Compound; Space group; Case; Theory; Remark; Bulk modulus [GPa]; expt.
WMoO6; P4/mmm; -; PET-OMat-S (machine-learned potential); -; 206; -
MnFeNi2; Pmmm, No. 47; -; MEAM (force field); not the ground state; 173; -
AlInN2; P4/mmm; -; DFT (PBE); -; 196; -
Mo3WS8; Pmm2, No. 25; -; GFN1-xTB (tight binding); doubtful: it relaxed to a cell whose proportions differ from the given one's by over 8%; 56; -
ScInGa2O6; P-3m1, No. 164; -; MACE-MPA-0+D3(BJ) (machine-learned potential); -; 173; -
Si7Ge; P-43m, No. 215; -; GFN1-xTB (tight binding); -; 82; -
Cs4TiGeCl12; R-3m, No. 166; -; DFT (PBEsol); -; 11; -
Cu; Fm-3m; -; DFT (PBEsol); -; 166; bulk modulus = 139 GPa (99.90% pure)
Sr3CaPtO6; R-3c, No. 167; -; DFT (PBE); -; 101; -
HfSiO4; Cmmm, No. 65; -; DFT (LDA); -; 272; -
InGaAl2Sb4; P1; P1 order with 54% unlike pairs; PET-OMAD-S+D3(BJ) (machine-learned potential); -; 52; -
SiGeS4; P2_1, No. 4; -; MACE-MPA-0 (machine-learned potential); -; 25; -
CaTiCd4Sb4; P2/m; -; MACE-MPA-0 (machine-learned potential); -; 43; -
Hg3Se2Te; Imm2, No. 44; -; SevenNet-l3i5 (machine-learned potential); -; 40; -
Nb2AsP; P-6m2; -; MACE-MPA-0 (machine-learned potential); -; 184; -
AuCdSn2; P-6m2, No. 187; -; SevenNet-l3i5 (machine-learned potential); -; 51; -
SrCdBiF; P4/nmm, No. 129; -; SevenNet-l3i5 (machine-learned potential); doubtful: it relaxed to a cell whose proportions differ from the given one's by over 8%; 45; -
calcite-type GaBO3; R-3c; -; DFT (r2SCAN); -; 215; -
ScGaO3; R32, No. 155; -; DFT (PBE); -; 183; -
Ga2InN3; P-3m1, No. 164; -; DFT (PBEsol); -; 209; -
PtCoGe2; Pmc2_1, No. 26; -; SevenNet-l3i5 (machine-learned potential); -; 142; -
α-AlAsO4; -; -; SevenNet-l3i5 (machine-learned potential); -; 31; bulk modulus = 36 GPa (trigonal)
SnNbGe2; P3m1, No. 156; -; PET-OMAD-S (machine-learned potential); -; 59; -
ScTaO4; Cmmm, No. 65; -; MACE-MPA-0 (machine-learned potential); -; 187; -
NiPO4; P3_121, No. 152; -; MACE-MPA-0 (machine-learned potential); -; 26; -
Li7Mg; P-6m2, No. 187; -; MACE-MPA-0 (machine-learned potential); -; 17; -
CuAu-ordered Ga2PAs; -; -; DFT (r2SCAN); -; 84; -
CdHgSTe; R3m, No. 160; -; MACE-MPA-0 (machine-learned potential); -; 38; -
LaAs; P6_3/mmc, No. 194; initial structure: NiAs type; DFT (PBE); -; 61; LaAs (Fm-3m): bulk modulus = 92 GPa
Sr2ZrHfO6; P4mm, No. 99; -; SevenNet-0 (machine-learned potential); -; 149; -
NiS; Fm-3m, No. 225; -; DFT (PBEsol); -; 158; NiS (NiAs type, P63/mmc): bulk modulus = 156 GPa (diamond-anvil powder XRD)
CsCl-type AuMg; -; -; DFT (PBE); -; 82; -